DFT results

Q: What does r2SCAN+rVV10 give for a C atom (in a molecule with no bond to the surface; bonded to O and Ru; one of 3 alike) of intact adsorbed tricarbonyl(1,3-cyclohexadiene)ruthenium on OH-terminated amorphous Al$_{2}$O$_{3}$ (7.2 OH nm⁻²) (coverage 0.90 per nm²) (remark: one small patch, and a learned potential made the glass; the surface is metastable, as it has a lower form)?
A: The bond length C-O is 1.15 Å, the bond length C-Ru is 1.91 Å and the height above the adsorbate-free surface's top heavy atom is 0.7 Å.

Task: estimate the DFT-HSE06 result for S on C's site next to a vacancy of Si in 4H-SiC (space group P63mc) (4H polytype, charge +1, spin 3/2, on the hexagonal site of Si and the quasi-cubic site of C, about Cs symmetry) (remark: such values missed their lab check; a state with opposed spins is lower; the ground state is unsure; not corrected for spin contamination; values under 150 MHz may be the supercell's).
Answer: zero-field splitting D (spin-spin part only) 1197 MHz and size of the zero-field splitting E (spin-spin part only) 3 MHz

Task: estimate the DFT-r2SCAN result for an O atom (bonded to 1 In and 2 Ga; 2.76 Å from the defect) at an O vacancy holding one H (charge +1; as H on metal; the missing O was bonded to 2 In and 1 Ga; nearest metals Ga at 1.7 Å, In at 2.4 Å, In at 2.6 Å, In at 3.3 Å and In at 3.6 Å) in amorphous phase of In-Ga-Zn-O with 4:1:1 cation stoichiometry (remark: not checked against measurements; a learned potential made the glass; without the cell's charged background, about 0.2 eV higher per unit of positive charge; with the core hole its sign may differ).
Answer: initial-state O 1s binding-energy shift (relative to its element's mean in the defect-free film) 0.20 eV and initial-state O 1s binding-energy shift (relative to the same atom without the defect) 0.13 eV

Task: estimate the DFT-r2SCAN result for a cobalt atom occupying a lanthanum lattice site in hexagonal La$_{2}$O$_{3}$ (net spin 3 μB at charge -1 and 2 μB at charge -2, in a metastable form at charge -1) (remark: it has rearranged away from the named sites; the host also self-traps holes; such values missed their lab check).
Answer: emission width at 0 K (hole capture at charge -2) 0.47 eV

Task: estimate the HSE06-D3(BJ)//r2SCAN+rVV10 result for the ligand transfer F* + AlCl(CH3)2 → CH3* + AlFCl(CH3), which hands CH3 to a top Sc atom (originally bonded to 5 F; already with 2 CH3 in place of as many F) on ScF3(100) at its fivefold site (1.62 nm² cell) (remark: not checked against measurements).
Answer: adsorption energy before reaction (negative if bound) -2.37 eV

Q: What does HSE06 on r2SCAN geometries give for a Zn atom (bonded to 4 O; 3.70 Å from the defect) at an O vacancy (charge 0; the missing O was bonded to 2 Ga and 1 Zn; nearest metals Zn at 1.5 Å, Ga at 1.6 Å, Ga at 2.5 Å, Zn at 3.0 Å and Ga at 3.3 Å) in a-GaZnO (Ga:Zn = 1:1) (remark: such values missed their lab check; a learned potential made the glass)?
A: The quadrupole coupling C_Q of ⁶⁷Zn is 19.7 MHz.

Task: estimate the r2SCAN ΔSCF on r2SCAN+rVV10 geometries result for an N atom (in C6H18N3Ti; bonded to 2 H and Ti) of the adsorbed product of the step N-Ti(NEtMe)3* + NH3 → N-Ti(NH2)(NEtMe)2* + HNEtMe (earlier: Ti(NEtMe)4 binds at N-H and loses NEtMe as HNEtMe) on TiN(111), with a full layer of NH in the places of the next N (coverage 1.08 per nm²) (remark: its lab check passed, but had no case like this; an idealized termination; the product may have lower forms; the hole is probably overscreened in this small cell).
Answer: core-level N 1s binding energy (from the Fermi level, calibrated to one measured line) 397.65 eV, core-level N 1s binding-energy shift (relative to the substrate's own line) 0.43 eV and final-state (screening) part of the N 1s shift (relative to the substrate's own line) 1.52 eV

Q: What does optB86b-vdW on r2SCAN geometries give for titanium-vacancy-assisted migration of titanium-site manganese in Ti$_{2}$CN (space group I4$_{1}$/amd) (an ordered alloy) (remark: the same calculation in r2SCAN missed its lab check; diffusion in real samples may be far faster)?
A: The activation energy of diffusion with equilibrium vacancies (against bulk Ti) is 9.48 eV.

Task: estimate the r2SCAN on HSE06 geometries result for a selenium substitutional next to the hydrogen interstitial in Si (charge 0, spin 1/2, about C3v symmetry) (remark: the cell is far too small for this state).
Answer: net spin on all the H atoms 0.00 electrons, net spin on all the Se atoms 0.04 electrons and net spin on all the Si atoms 0.96 electrons

Q: What does PW6B95-D3(BJ)//ωB97X-D3(BJ) give for the reactant complex of the gas-phase ligand exchange Ta(CH3)3Cl2 + Ga(CH3)3 → Ta(CH3)4Cl + Ga(CH3)2Cl (singlet) (remark: not checked against measurements)?
A: The enthalpy at 298 K relative to the separated reactants is 6.3 kJ/mol.

Task: estimate the LAK on r2SCAN geometries result for a Zn atom (neighbours O at 1.98 and 2.10 Å; H at 1.56 Å; nearest metal Zn at 2.71 Å; 1.56 Å from the defect) at an O vacancy with one H 2.6 Å away (charge -1; as H on metal; the missing O was bonded to 4 Zn; the metals nearest to the vacant site are Zn at 1.5 Å, Zn at 1.6 Å, Zn at 1.8 Å, Zn at 2.1 Å and Zn at 3.5 Å) in a-GaZnO (Ga:Zn = 1:2) (remark: such values missed their lab check; a learned potential made the glass; metals trap two of the electrons, and in HSE06 such forms are almost never as stable as charge +1; the sign means little, as η is near 1).
Answer: quadrupole coupling C_Q of ⁶⁷Zn 31.4 MHz and field-gradient asymmetry η 0.96

Q: What does rev-vdW-DF2 give for SiH$_{2}$Cl adsorbed on Si-terminated CoSi$_{2}$(111) precovered with 5.4 Co per nm² (1.12 nm² cell)?
A: The shortest bond from adsorbate Si to surface Co is 2.26 Å, the shortest bond from adsorbate Si to surface Si is 2.72 Å, the shortest bond from adsorbate H to surface Co is 1.64 Å, the shortest bond from adsorbate Cl to surface Co is 2.37 Å, the Si-H bond length within the adsorbate is 1.67 Å and the Si-Cl bond length within the adsorbate is 2.18 Å.